Calculated properties

rev-vdW-DF2 predicts that a bilayer of GaSe-type Ga2SSe (S-Ga-Ga-Se from the bottom) on GaSe midway between AbbA BccB and AbbA CaaC stacking (sites labeled bottom to top, uppercase for anions and lowercase for cations, strained to the same lattice parameter) (remark: not checked against measurements; sensitive to the choice of valence shells) has an energy relative to AbbA BccB stacking of 15.93 meV per unit cell and an interlayer spacing between the facing atomic planes of 3.283 Å.

optB86b-vdW gives a bilayer of GaSe-type In2SSe (S-In-In-Se from the bottom) midway between AbbA BccB and AbbA CaaC stacking (sites lettered from the bottom, anions in capitals) (remark: not checked against measurements; sensitive to the choice of valence shells) an energy relative to AbbA BccB stacking of 21.04 meV per unit cell and an interlayer spacing between the facing atomic planes of 3.113 Å.

optB86b-vdW gives a bilayer of GaSe-type Ga2SSe (Se-Ga-Ga-S from the bottom) on GaS midway between AbbA BccB and AbbA CaaC stacking (sites lettered from the bottom, anions in capitals, strained to a common lattice) (remark: not checked against measurements; sensitive to the choice of valence shells) an energy relative to AbbA BccB stacking of 11.47 meV per unit cell and an interlayer spacing between the facing atomic planes of 3.298 Å.

DFT-LDA predicts that a bilayer of GaSe-type Ga2SeTe (Te-Ga-Ga-Se from the bottom) on GaSe-type Ga2SeTe (Se-Ga-Ga-Te from the bottom) midway between AbbA BccB and AbbA CaaC stacking (stacking order: bottom → top, anions: uppercase) (remark: not checked against measurements) has an energy relative to AbbA BccB stacking of 19.19 meV per unit cell and an interlayer spacing between the facing atomic planes of 3.508 Å.

DFT-LDA gives a bilayer of GaSe-type In2SeTe (Se-In-In-Te from the bottom) on GaSe-type In2SeTe (Te-In-In-Se from the bottom) in AbbA AbbA stacking (sites lettered from the bottom, anions in capitals) (remark: not checked against measurements) an energy relative to AbbA BccB stacking of 104.33 meV per unit cell and an interlayer spacing between the facing atomic planes of 3.733 Å.

rev-vdW-DF2 predicts that a parallel bilayer of GaSe-type AlTe in AbbA AbbA stacking (stacking order: bottom → top, anions: uppercase) (remark: not checked against measurements; sensitive to the choice of valence shells) has an energy relative to AbbA BccB stacking of 83.32 meV per unit cell and an interlayer spacing between the facing atomic planes of 4.216 Å.

DFT-LDA predicts that a GaS homobilayer, both layers in the same orientation, stacked AbbA AbbA (under -4% biaxial strain, stacking listed bottom to top, anions in uppercase) (remark: not checked against measurements) has an energy relative to AbbA BccB stacking of 41.93 meV per unit cell and an interlayer spacing between the facing atomic planes of 3.695 Å.

HSE06-D3(BJ) on r2SCAN+rVV10 geometries gives a bilayer of GaSe-type GaInS2 (S-Ga-In-S from the bottom) on GaSe-type GaInS2 (S-In-Ga-S from the bottom) midway between AbbA BccB and AbbA CaaC stacking (sites lettered from the bottom, anions in capitals) (remark: not checked against measurements; sensitive to the layer spacing, which this method didn't relax) an energy relative to AbbA BccB stacking of 22.69 meV per unit cell.